{"compound": "C8H32N4O16P4", "space_group": "I-4", "system": "at a pressure of 4 GPa", "method": "rVV10", "V/N [A^3/atom]": 8}
{"compound": "fcc argon", "system": "at a pressure of 1.5 GPa", "method": "HSE06+BSE", "lowest direct exciton binding energy [eV]": 1.901, "energy of the first bright exciton [eV]": 8.622, "index of refraction n at a wavelength of 589 nm accounting for electron-hole attraction": 1.490, "measured": "Ar (fcc, Fm-3m) at ambient pressure: exciton binding energy = 2.36 eV (Wannier series Rydberg from n>1 states; n=1 exciton deviates, exciton series spectra); Ar (solid, Fm-3m) at ambient pressure: refractive index = 1.29 (20 K)"}
{"compound": "Ga2AlP3", "space_group": "Cm", "system": "+2% biaxial strain parallel to (010), zero out-of-plane strain", "method": "PBE0@PBE", "calculated minimum direct energy gap [eV]": 2.841}
{"compound": "Al2NP", "space_group": "R3m", "system": "at a pressure of 6 GPa", "method": "DFT-r2SCAN", "cell parameter a [angstrom]": 3.400, "lattice parameter c [angstrom]": 17.16, "calculated density [g/cm^3]": 2.869, "avg. NN distance rNN [angstrom]": 2.000, "shortest bond length from P to its first coordination sphere [angstrom]": 2.218, "first-shell P bond distance (max.) [angstrom]": 2.302}
{"compound": "VNi", "space_group": "Pm-3m", "method": "HSE12", "total magnetic moment per atom [μ_B/atom]": 1.5}
{"compound": "CaScAg2Ge2", "space_group": "P-3m1", "method": "r2SCAN-L", "D(E) averaged from about 0.2 eV below to about 0.2 eV above EF [states/eV per atom]": 0.417}
{"compound": "tetragonal cesium lead bromide", "system": "(001) in-plane biaxial strain of -1.2%", "method": "BEEF-vdW", "electron effective mass [m_e]": 0.26}
{"compound": "Np2Te5", "space_group": "P42/nmc", "method": "DFT-HSE06", "remark": "doubtful: the k-mesh, or the interpolation on it, may be too coarse", "total magnetic moment per atom [μ_B/atom]": 1.0}
{"compound": "Al2GeTe", "space_group": "I-42d", "system": "at 4 GPa", "method": "WC", "calculated minimum direct energy gap [eV]": 0.870}
{"compound": "quartz (silica)", "space_group": "P3221", "system": "[0001]–[11-20] shear strain: +3%", "method": "DFT-r2SCAN", "calculated energy gap [eV]": 6.5, "measured": "unstrained SiO2 (α-quartz, P3121): band gap = 8.9 eV"}
{"compound": "Fe3Pt2", "space_group": "P63/mmc", "method": "DFT-HSE06", "remark": "doubtful: it includes the strain energy of another functional's geometry", "formation energy from the elements [eV atom⁻¹]": 0.1}
{"compound": "LaIrGe2", "space_group": "Cmcm", "method": "DFT-r2SCAN", "D(E) averaged from about 0.2 eV below to about 0.2 eV above EF [states/eV per atom]": 0.480}
{"compound": "gamma-nitrogen (N)", "system": "at a pressure of 4 GPa", "method": "HSE06+D3", "electron effective mass [m_e]": 0.87}
{"compound": "La2GaTe", "space_group": "P4/mmm", "method": "N12", "formation energy from the elements [eV atom⁻¹]": -0.9}
{"compound": "LiAu2Al", "space_group": "Fm-3m", "method": "PET-OMAD-S (machine-learned potential)", "longitudinal sound speed in the polycrystalline material [km/s]": 3.561, "transverse sound velocity vt of the polycrystalline aggregate [km/s]": 1.741, "elastic Debye temperature θD [K]": 236.4}
{"compound": "AuCuSb2O2Se2", "space_group": "P-4m2", "method": "sX-LDA", "calculated minimum direct energy gap [eV]": 1.040}
{"compound": "W2MoS2Se2Te2", "space_group": "P3m1", "method": "r2SCAN+D3(BJ)", "cell parameter a [angstrom]": 3.319, "lattice parameter c [angstrom]": 20.48, "calculated density [g/cm^3]": 7.995, "avg. NN distance rNN [angstrom]": 2.554, "shortest bond length from W to its first coordination sphere [angstrom]": 2.442, "first-shell W bond distance (max.) [angstrom]": 2.535}
{"compound": "ZrTaCoSi2", "space_group": "I-4m2", "method": "DFT-PBEsol", "formation energy from the elements [eV atom⁻¹]": -0.5}
{"compound": "Sr2TeBr2", "space_group": "R-3m", "method": "vdW-DF-cx", "calculated energy gap [eV]": 3.2}
{"compound": "beta-CuCNS", "space_group": "R3m", "system": "+1.6% strain applied along the [11-20] axis", "method": "DFT-PBEsol", "hole effective mass (harmonic mean over directions) [m_e]": 0.703, "strain energy per atom [meV per atom]": 0.445, "stress along the uniaxial loading direction (positive for tension) [GPa]": 0.611}
{"compound": "Ba2ZnBi2", "space_group": "Ibam", "system": "+1.2% strain applied along the [010] axis", "method": "DFT-HSE06", "calculated energy gap [eV]": 0.6}
{"compound": "Y2SnTe4", "space_group": "P1", "system": "Cm-type ordering", "method": "DFT-PBEsol", "V/N [A^3/atom]": 33}
{"compound": "YGaF6", "space_group": "Fm-3m", "method": "DFT-HSE06", "calculated energy gap [eV]": 9.0}
{"compound": "Sc3SbSTe5", "space_group": "R3m", "method": "vdW-DF", "remark": "doubtful: it includes the strain energy of another functional's geometry", "formation energy from the elements [eV atom⁻¹]": -1.1}
{"compound": "Cd8SeS3Te4", "space_group": "C2", "method": "DFT-HSE06", "calculated energy gap [eV]": 1.6}
{"compound": "AuHg2AlS4", "space_group": "I-42m", "method": "M06-SX", "calculated energy gap [eV]": 1.2}
{"compound": "La6As2SbBi3", "space_group": "C2/m", "system": "+2% biaxial strain parallel to (010), zero out-of-plane strain", "method": "DFT-r2SCAN", "D(E) averaged from about 0.4 eV below to about 0.4 eV above EF [states/eV per atom]": 0.133, "strain energy per atom [meV per atom]": 10.77, "average in-plane stress (σxx + σyy)/2 (tensile > 0) [GPa]": 2.453}
{"compound": "Zn3MgO", "space_group": "Pm-3m", "method": "OFR2", "D(E) averaged from about 0.2 eV below to about 0.2 eV above EF [states/eV per atom]": 0.331}
{"compound": "TaNbCo3Cu", "space_group": "R3m", "method": "r2SCAN+rVV10", "remark": "doubtful: a missing or small moment may come from starting with too little spin, or none", "V/N [A^3/atom]": 13}
{"compound": "Y2ZrN3", "space_group": "P-3m1", "method": "mBEEF", "V/N [A^3/atom]": 14}
{"compound": "cubic double perovskite lead scandium niobate", "method": "DFT-HSE06", "formation energy from the elements [eV atom⁻¹]": -2.4}
{"compound": "SrAl2PbO6", "space_group": "R32", "method": "DFT-r2SCAN", "calculated density [g/cm^3]": 6.923, "avg. NN distance rNN [angstrom]": 1.982, "cell parameter a [angstrom]": 5.313, "lattice parameter c [angstrom]": 13.09, "avg. NN distance at the Pb site (3 neighbors) [angstrom]": 2.169}